Simulation summary

According to DFT (r2SCAN), Bi2Pd6Si (No. 71) has a mean atoms-in-molecules (AIM) charge on Pd of -0.34 e, a mean atoms-in-molecules (AIM) charge on Si of 1.02 e and a mean atoms-in-molecules (AIM) charge on Bi of 0.50 e.

According to DFT (r2SCAN), BrK4O12 (No. 204) has a mean atoms-in-molecules (AIM) charge on K of 0.88 e, a mean atoms-in-molecules (AIM) charge on Br of -0.82 e and a mean atoms-in-molecules (AIM) charge on O of -0.23 e.

At the DFT (r2SCAN) level, Ag17Ca2 (No. 166) shows a mean atoms-in-molecules (AIM) charge on Ca of 1.47 e and a mean atoms-in-molecules (AIM) charge on Ag of -0.17 e.

According to DFT (r2SCAN), Co2Ni8Pd (No. 12) has a mean atoms-in-molecules (AIM) charge on Co of 0.19 e, a mean atoms-in-molecules (AIM) charge on Ni of 0.00 e and a mean atoms-in-molecules (AIM) charge on Pd of -0.39 e.

According to r²SCAN+U, BiCa2CrO6 (No. 11) has a mean atoms-in-molecules (AIM) charge on Ca of 1.60 e, a mean atoms-in-molecules (AIM) charge on Bi of 2.59 e, a mean atoms-in-molecules (AIM) charge on Cr of 1.89 e and a mean atoms-in-molecules (AIM) charge on O of -1.28 e.

At the r²SCAN+rVV10 level, In4S3Se (No. 31) shows a mean atoms-in-molecules (AIM) charge on In of 0.96 e, a mean atoms-in-molecules (AIM) charge on Se of -0.88 e and a mean atoms-in-molecules (AIM) charge on S of -0.99 e.

At the DFT (r2SCAN) level, ScY (No. 8) shows a mean atoms-in-molecules (AIM) charge on Y of 0.24 e.

According to DFT (r2SCAN), AuClO (No. 148) has a mean atoms-in-molecules (AIM) charge on Au of 1.13 e, a mean atoms-in-molecules (AIM) charge on O of -0.79 e and a mean atoms-in-molecules (AIM) charge on Cl of -0.34 e.

At the r²SCAN+rVV10 level, Cl5LiMgTl2 (No. 36) shows a mean atoms-in-molecules (AIM) charge on Li of 0.90 e, a mean atoms-in-molecules (AIM) charge on Tl of 0.75 e, a mean atoms-in-molecules (AIM) charge on Mg of 1.74 e and a mean atoms-in-molecules (AIM) charge on Cl of -0.83 e.

At the r²SCAN+rVV10 level, AuBaSr2 (No. 63) shows a mean atoms-in-molecules (AIM) charge on Ba of 0.74 e, a mean atoms-in-molecules (AIM) charge on Sr of 0.75 e and a mean atoms-in-molecules (AIM) charge on Au of -2.25 e.

At the r²SCAN+rVV10 level, Cs2HHgO (No. 11) shows a mean atoms-in-molecules (AIM) charge on Cs of 0.72 e, a mean atoms-in-molecules (AIM) charge on Hg of -0.58 e, a mean atoms-in-molecules (AIM) charge on O of -1.34 e and a mean atoms-in-molecules (AIM) charge on H of 0.47 e.

According to DFT (r2SCAN), C2KN7O2 (No. 14) has a mean atoms-in-molecules (AIM) charge on K of 0.89 e, a mean atoms-in-molecules (AIM) charge on C of 1.47 e, a mean atoms-in-molecules (AIM) charge on O of -0.51 e and a mean atoms-in-molecules (AIM) charge on N of -0.40 e.

According to DFT (r2SCAN), FeMn4Rh5 (No. 123) has a mean atoms-in-molecules (AIM) charge on Mn of 0.81 e, a mean atoms-in-molecules (AIM) charge on Fe of 0.71 e and a mean atoms-in-molecules (AIM) charge on Rh of -0.79 e.

According to r²SCAN+rVV10, CrTe4Ti (No. 10) has a mean atoms-in-molecules (AIM) charge on Cr of 0.96 e, a mean atoms-in-molecules (AIM) charge on Ti of 1.49 e and a mean atoms-in-molecules (AIM) charge on Te of -0.61 e.

According to DFT (r2SCAN), GaHf2Zn3 (No. 69) has a mean atoms-in-molecules (AIM) charge on Hf of 1.34 e, a mean atoms-in-molecules (AIM) charge on Zn of -0.61 e and a mean atoms-in-molecules (AIM) charge on Ga of -0.85 e.

At the DFT (r2SCAN) level, N6W5 (No. 193) shows a mean atoms-in-molecules (AIM) charge on W of 1.75 e and a mean atoms-in-molecules (AIM) charge on N of -1.46 e.